the aqueous cleavage of the Si-C bond of Si(NH2)3-CH2SiH3 (a cluster model of SiCN) by water, 3 further explicit waters, in pure water, associative path by ωB97M-V/SMD//B3LYP-D4 (remark: this method missed its lab check; probably overstates the barrier, as another protonated group would leave first) => gas-phase electronic part of the Gibbs energy barrier at 25 °C 105.6 kJ/mol, continuum solvation part of the Gibbs energy barrier at 25 °C 12.3 kJ/mol, zero-point part of the Gibbs energy barrier at 25 °C 2.6 kJ/mol, thermal enthalpy part of the Gibbs energy barrier at 25 °C -7.9 kJ/mol, entropic (-TΔS) part of the Gibbs energy barrier at 25 °C 18.3 kJ/mol
aqueous cleavage of the Si-O bond of SiH-O at a corner of the cage Si4O6, whose other corners bear H (a cluster model of hydrogen silsesquioxane) by water (helped by H3PO4), 3 additional explicit H₂O, etchant at 1 mol L⁻¹, associative reaction path by ωB97M-V/SMD//B3LYP-D4 (remark: this method missed its lab check; a lower path may exist) => gas-phase electronic part of the Gibbs energy barrier at 25 °C -10.9 kJ/mol, continuum solvation part of the Gibbs energy barrier at 25 °C 1.9 kJ/mol, zero-point part of the Gibbs energy barrier at 25 °C 7.7 kJ/mol, thermal enthalpy part of the Gibbs energy barrier at 25 °C 0.4 kJ/mol, entropic (-TΔS) part of the Gibbs energy barrier at 25 °C 56.3 kJ/mol
neutral aqueous hydrolysis of SiH3-H at the Si–H bond, 3 additional explicit water molecules, pure water, direct pathway without an adduct by ωB97M-V/SMD//B3LYP-D4 (remark: this method missed its lab check) => gas-phase electronic part of the Gibbs energy barrier at 25 °C 132.4 kJ/mol, continuum solvation part of the Gibbs energy barrier at 25 °C -37.8 kJ/mol, zero-point part of the Gibbs energy barrier at 25 °C -1.7 kJ/mol, thermal enthalpy part of the Gibbs energy barrier at 25 °C -5.8 kJ/mol, entropic (-TΔS) part of the Gibbs energy barrier at 25 °C 43.1 kJ/mol
rupture of the Si–N linkage of Si(OH)3–NH2 (a molecular model of silicon nitride) on reaction with the F⁻ ion in water, 2 additional explicit H₂O, etchant at 1 mol L⁻¹, associative reaction path by ωB97M-V/SMD//B3LYP-D4 (remark: this method missed its lab check; ωB97M-V's Si-N barriers are far below those from measured etch rates) => gas-phase electronic part of the Gibbs energy barrier at 25 °C -116.5 kJ/mol, continuum solvation part of the Gibbs energy barrier at 25 °C 83.2 kJ/mol, zero-point part of the Gibbs energy barrier at 25 °C 14.4 kJ/mol, thermal enthalpy part of the Gibbs energy barrier at 25 °C -3.6 kJ/mol, entropic (-TΔS) part of the Gibbs energy barrier at 25 °C 56.4 kJ/mol
wet-etch step in which OH⁻(aq) cleaves the Zn-O bond of Zn(OH)(H2O)2-OIn(OH)2(H2O) (a cluster standing in for IGZO, ITO or another oxide of In, Ga, Zn or Sn), hydrolysis reaction, 3 additional explicit waters, etchant concentration 1 mol/L by ωB97M-V/SMD//B3LYP-D4 (remark: this method missed its lab check; the metal has fewer neighbors than in many solids, so may react far more easily than its film; the metal may hold too few waters; ωB97M-V's barriers on metals are below measured ones; forms with a further bridge, which can be much lower, were left out) => gas-phase electronic part of the Gibbs energy barrier at 25 °C 60.5 kJ/mol, continuum solvation part of the Gibbs energy barrier at 25 °C -10.9 kJ/mol, zero-point part of the Gibbs energy barrier at 25 °C -1.4 kJ/mol, thermal enthalpy part of the Gibbs energy barrier at 25 °C -0.4 kJ/mol, entropic (-TΔS) part of the Gibbs energy barrier at 25 °C 0.0 kJ/mol
aqueous cleavage of the Si-C bond of Si(OH)3-C≡CH (a cluster model of a low-k film, as made or after a plasma) by OH⁻, 3 additional explicit H₂O, etchant at 1 mol L⁻¹, associative reaction path by ωB97M-V/SMD//B3LYP-D4 (remark: this method missed its lab check) => gas-phase electronic part of the Gibbs energy barrier at 25 °C 46.8 kJ/mol, continuum solvation part of the Gibbs energy barrier at 25 °C 1.7 kJ/mol, zero-point part of the Gibbs energy barrier at 25 °C -1.0 kJ/mol, thermal enthalpy part of the Gibbs energy barrier at 25 °C -3.1 kJ/mol, entropic (-TΔS) part of the Gibbs energy barrier at 25 °C 10.6 kJ/mol
HF-aided aqueous reaction of water with the SiO2 model cluster SiF3-OSiH3 that breaks the Si–O bond, 3 additional explicit H₂O, etchant at 1 mol L⁻¹, associative reaction path by ωB97M-V/SMD//B3LYP-D4 (remark: this method missed its lab check) => gas-phase electronic part of the Gibbs energy barrier at 25 °C 42.1 kJ/mol, continuum solvation part of the Gibbs energy barrier at 25 °C 18.4 kJ/mol, zero-point part of the Gibbs energy barrier at 25 °C -10.4 kJ/mol, thermal enthalpy part of the Gibbs energy barrier at 25 °C -1.9 kJ/mol, entropic (-TΔS) part of the Gibbs energy barrier at 25 °C 3.0 kJ/mol
oxidation of the Ge–H bond in the germanium cluster model GeH(GeH3)2-H by HO2⁻ in water, 6 additional explicit water molecules, 1 M etchant, single-step oxidation by ωB97M-V/SMD//B3LYP-D4 (remark: this method missed its lab check; probably too high, as this functional overestimates saddles with a long O-O bond; ωB97M-V's barriers for Ge and SiGe are far above those from measured etch rates) => gas-phase electronic part of the Gibbs energy barrier at 25 °C 90.5 kJ/mol, continuum solvation part of the Gibbs energy barrier at 25 °C -2.0 kJ/mol, zero-point part of the Gibbs energy barrier at 25 °C -5.0 kJ/mol, thermal enthalpy part of the Gibbs energy barrier at 25 °C 5.3 kJ/mol, entropic (-TΔS) part of the Gibbs energy barrier at 25 °C 42.6 kJ/mol
the aqueous cleavage of the Ga-N bond of GaCl2(H2O)-NH2 (a cluster model of GaN) by H3PO4, 3 further explicit waters, etchant at 1 mol/L, a path on which the metal first binds the new group by ωB97M-V/SMD//B3LYP-D4 (remark: this method missed its lab check; the metal has fewer neighbors than in many solids, so may react far more easily than its film; the metal may hold too few waters; ωB97M-V's barriers on metals are below measured ones) => gas-phase electronic part of the Gibbs energy barrier at 25 °C 72.2 kJ/mol, continuum solvation part of the Gibbs energy barrier at 25 °C -9.3 kJ/mol, zero-point part of the Gibbs energy barrier at 25 °C -5.4 kJ/mol, thermal enthalpy part of the Gibbs energy barrier at 25 °C -1.9 kJ/mol, entropic (-TΔS) part of the Gibbs energy barrier at 25 °C 3.7 kJ/mol
Si-Si bond cleavage in SiH(SiH3)2-SiH3 (a cluster model of silicon) by H2F3⁻ in aqueous solution, 3 additional explicit H₂O, etchant at 1 mol L⁻¹, associative reaction path by ωB97M-V/SMD//B3LYP-D4 (remark: this method missed its lab check) => gas-phase electronic part of the Gibbs energy barrier at 25 °C 25.3 kJ/mol, continuum solvation part of the Gibbs energy barrier at 25 °C 36.1 kJ/mol, zero-point part of the Gibbs energy barrier at 25 °C -3.8 kJ/mol, thermal enthalpy part of the Gibbs energy barrier at 25 °C 1.0 kJ/mol, entropic (-TΔS) part of the Gibbs energy barrier at 25 °C 52.6 kJ/mol
aqueous cleavage of the Si-O bond of Si(OH)2(O⁻)-OSiH3 (a cluster model of SiO2 in an alkali) by acid hydrolysis with H3O⁺, 3 additional explicit H₂O, etchant at 1 mol L⁻¹, associative reaction path by ωB97M-V/SMD//B3LYP-D4 (remark: this method missed its lab check) => gas-phase electronic part of the Gibbs energy barrier at 25 °C 44.3 kJ/mol, continuum solvation part of the Gibbs energy barrier at 25 °C 15.4 kJ/mol, zero-point part of the Gibbs energy barrier at 25 °C 6.4 kJ/mol, thermal enthalpy part of the Gibbs energy barrier at 25 °C -6.3 kJ/mol, entropic (-TΔS) part of the Gibbs energy barrier at 25 °C 15.5 kJ/mol
OH⁻ attack on a Si(OH)3-OSiH3 cluster representing SiO2 with Si–O bond rupture in aqueous medium, 3 additional explicit H₂O, etchant at 1 mol L⁻¹, associative reaction path by ωB97M-V/SMD//B3LYP-D4 (remark: this method missed its lab check) => gas-phase electronic part of the Gibbs energy barrier at 25 °C 28.3 kJ/mol, continuum solvation part of the Gibbs energy barrier at 25 °C 23.1 kJ/mol, zero-point part of the Gibbs energy barrier at 25 °C -1.5 kJ/mol, thermal enthalpy part of the Gibbs energy barrier at 25 °C -2.6 kJ/mol, entropic (-TΔS) part of the Gibbs energy barrier at 25 °C 8.1 kJ/mol